DFT results

r²SCAN gives interstitial O in amorphous In-Ga-Zn oxide (In:Ga:Zn = 1:3:6) (at a site where it rests at charge 0 as a peroxide ion, with O bonded to Zn at 1.92 Å, Zn at 1.95 Å, Zn at 2.24 Å, and O bonded to Zn at 1.98 Å, Zn at 2.10 Å) (remark: a learned potential made the glass; not checked against measurements, and a related check on crystals missed; a single hole may be bound too weakly; one site in one model; includes a lasting rearrangement of the glass) a (0/−1) acceptor level below the conduction band of 1.63 eV, a (−1/−2) double acceptor level below the conduction band of 0.88 eV, a (0/−1) acceptor level above the valence band of 0.05 eV and a (−1/−2) double acceptor level above the valence band of 0.79 eV.
HSE06 (relaxed in HSE06) predicts that self-trapped holes (a peroxide at charge +2) in amorphous InGaZnO4 of low density (5.53 g/cm³) (localized within a few Å of a VBM O site, initially with d(O–Ga) = 1.95 Å and d(O–Zn) = 1.97, 2.04, 2.08 Å) (remark: a learned potential made the glass; not checked against measurements, and a related check on crystals missed; one site in one model) has a (+2/0) transition level below the conduction band of 1.34 eV and a (+2/0) transition level above the valence band of 1.14 eV.
r²SCAN predicts that V_O in amorphous In-Sn-Zn-O (In:Sn:Zn = 4:1:1 at. ratio) (mean of the values at the individual sites) (remark: a learned potential made the glass; not checked against measurements; the RPA puts such levels lower in energy; some of its traps are shallow in r2SCAN, and may ionise in a larger cell; leaves out sites that trap nothing; at some sites another trap is over 1 eV lower) has a (+2/0) transition level below the conduction band of -0.81 eV, an E_c − E(+2/0), both charge states taken after any downhill hop of -0.97 eV and a trap depth of ε(+2/0) below the CBM, no hop between the two charge states of -0.44 eV.
r²SCAN predicts that interstitial H in amorphous In-Ga-Sn-Zn oxide (In:Ga:Sn:Zn = 2:1:1:2) (145-atom sample no. 1) (remark: a learned potential made the glass; not checked against measurements; the RPA puts such levels lower in energy; the trap may ionise in a larger cell) has a depth of the thermodynamic transition level ε(+1/-1) below the CBM, using the most stable site for each charge of -1.04 eV.
DD-PBE0 gives amorphous In2O3 containing an O_i defect (site whose q = 0 relaxed structure is a peroxide, In–O distances 2.21 and 2.42 Å to one O and 2.25, 2.32 and 2.56 Å to its partner) (remark: a learned potential made the glass; not checked against measurements, and a related check on crystals missed; a single hole may be bound too weakly; one site in one model) a (0/−1) acceptor level below the conduction band of 0.93 eV, a (−1/−2) double acceptor level below the conduction band of 1.29 eV, a (0/−1) acceptor level above the valence band of 1.57 eV and a (−1/−2) double acceptor level above the valence band of 1.21 eV.
HSE06 (relaxed in HSE06) predicts that Cl on O's site in amorphous In-Ga oxide (In:Ga = 2:1) (at an O site originally bonded to Ga at 1.87 Å, Ga at 1.89 Å, In at 2.41 Å, In at 2.47 Å) (remark: a learned potential made the glass; not checked against measurements; one site in one model; one of its charges may have a lower form; includes a lasting rearrangement of the glass) has a (+1/−1) transition level below the conduction band of -0.84 eV.
HISS predicts that the Cl_O defect in a-Ga-Zn-O (Ga/Zn = 5/1) (at the oxygen site whose three bonds to gallium measured 1.85, 1.85 and 1.89 Å before defect formation) (remark: a learned potential made the glass; not checked against measurements; one site in one model; the ion has left its site, so it's more like an interstitial near a neutral vacancy; a lower form of another sort isn't counted) has a (+1/−1) transition level below the conduction band of 0.69 eV.
DD-RSH-CAM gives Ge at the Mo position in 2H-MoS2 a (−1/−2) double acceptor level below the conduction band of 0.55 eV.
rev-vdW-DF2 predicts that Zr on B's site in free-standing monolayer h-BN (remark: the conduction band edge is a weakly bound state; such values missed their lab check) has a (+1/0) donor level below the conduction band of 2.90 eV.
HISS predicts that interstitial O in amorphous Ga-Zn oxide (Ga:Zn = 1:2) (at a site where it rests at charge 0 as a peroxide ion, with O bonded to Zn at 1.97 Å, Zn at 2.04 Å, Zn at 2.20 Å, and O bonded to Zn at 2.01 Å, Ga at 2.20 Å, Zn at 2.50 Å) (remark: a learned potential made the glass; not checked against measurements, and a related check on crystals missed; a single hole may be bound too weakly; one site in one model) has a (−1/−2) double acceptor level below the conduction band of 1.89 eV and a (−1/−2) double acceptor level above the valence band of 1.81 eV.
DD-RSH-CAM gives an interstitial B atom in trigonal Te (space group P3_121) (remark: an unsure finite-size correction; a lower state may be missing; spin-orbit coupling matters here, and is left out; a charge may not be stable; this method missed its lab check) a (+1/0) donor level below the conduction band of 0.22 eV and a (0/−1) acceptor level below the conduction band of 0.07 eV.
HSE06 gives oxygen vacancy point defect in non-crystalline SnO2 (3-site average, local environment of the O site: 2 Sn) (remark: a learned potential made the glass; not checked against measurements; the RPA puts such levels lower in energy; some of its traps are shallow in r2SCAN, and may ionise in a larger cell; at some sites another trap is over 1 eV lower) a (+2/0) transition level below the conduction band of -0.17 eV and an E_c − E(+2/0), both charge states taken after any downhill hop of -0.26 eV.
DD-PBE0 gives a single Cl-for-O substitution in an amorphous oxide with cation composition In:Ga:Zn = 1:1:2 (parent site O, CN = 4: Ga (1.88 Å), Zn (2.02, 2.07, 2.08 Å)) (remark: a learned potential made the glass; not checked against measurements; one site in one model; one of its charges may have a lower form; may include the glass's own relaxation) a (+1/−1) transition level below the conduction band of -0.97 eV.
DD-RSH-CAM gives an interstitial Al atom in cubic diamond (C) (remark: a lower state may be missing; this method missed its lab check) a (+1/0) donor level below the conduction band of 3.44 eV.
r²SCAN gives interstitial O in amorphous In-Ga oxide (In:Ga = 1:5) (at a site where it rests at charge 0 as a peroxide ion, with O bonded to Ga at 2.00 Å, Ga at 2.09 Å, and O bonded to Ga at 1.87 Å, Ga at 1.99 Å) (remark: a learned potential made the glass; not checked against measurements, and a related check on crystals missed; the RPA puts such levels lower in energy; one site in one model; includes a lasting rearrangement of the glass) a (0/−2) transition level below the conduction band of 1.15 eV.